First-principles data

| crystal | symmetry | theory | bulk modulus [GPa] |
|---|---|---|---|
| Fe2Pb3Rh8SnZn2 | I4/mmm, no. 139 | MACE-MPA-0 (machine-learned potential) | 156 |
| Cu2CdSnBi2 | P-4m2 | MACE-MPA-0 (machine-learned potential) | 53 |
| BaCd2Cs2S4 | C2/m, no. 12 | PET-OMat-S (machine-learned potential) | 19 |
| CoPTe | P2_13, no. 198 | PET-OMat-S (machine-learned potential) | 123 |
| CaO6Pb2Ru | P2_1/c, no. 14 | SevenNet-l3i5 (machine-learned potential) | 103 |
| CoPt5 | P4/mmm, no. 123 | EAM (force field) | 269 |
| FeCoHfSi2 | I-4m2 | PET-OMat-S (machine-learned potential) | 189 |
| Pb2Sc | P2_1/m, no. 11 | PBEsol | 61 |
| C3MoNbW | Pm, no. 6 | SevenNet-l3i5 (machine-learned potential) | 304 |
| In3Ni2Sn | Pn-3m, no. 224 | HSE06 | 92 |
| AsBaPt2Sb | P2_1/m, no. 11 | PET-OMAD-S (machine-learned potential) | 95 |
| AgCu2Pt | R-3m, no. 166 | PET-OMat-S (machine-learned potential) | 147 |
| Bi2MgZr6 | P-62m, no. 189 | PBEsol | 101 |
| CuSb2Sn | I-42d, no. 122 | PBEsol | 55 |
| ScPt2Si | Cmcm | PBEsol | 193 |
| Ba2RhAgN | P4/mmm | optB88-vdW | 59 |
| Au2Ir3La4Rh | Cm, no. 8 | PBEsol | 97 |
| ZnAlAsS | R3m | PBEsol | 72 |
| HgMgSe2 | Cm, no. 8 | MACE-MPA-0 (machine-learned potential) | 41 |
| NaLiScSbS4 | P2/m | MACE-MPA-0+D3(BJ) (machine-learned potential) | 53 |
| CaPPd | Pmc2_1, no. 26 | HSE06 | 88 |
| Co3MnNi5Pt7 | Imm2, no. 44 | MACE-MPA-0 (machine-learned potential) | 215 |
| ReSeTe | P-1, no. 2 | rVV10 | 48 |
| Co3Pd2 | P-6m2, no. 187 | MACE-MPA-0 (machine-learned potential) | 179 |
| As12BaGe7 | R-3, no. 148 | SevenNet-l3i5 (machine-learned potential) | 25 |
| elpasolite cesium sodium yttrium chloride | - | SevenNet-0 (machine-learned potential) | 18 |
| Au2Ca2Ga2MgZn3 | C2, no. 5 | PBEsol | 64 |
| Al2Ni2Zn | P4/mbm, no. 127 | PET-OMat-S (machine-learned potential) | 128 |
| LaCo2GeN | Cmcm | MACE-MPA-0 (machine-learned potential) | 115 |
| Nb4Pt | Fmmm | PBEsol | 203 |
| NO3Sr2Ta | Cmcm, no. 63 | PBEsol | 138 |
| HfSc3 | Pmmn, no. 59 | PBEsol | 70 |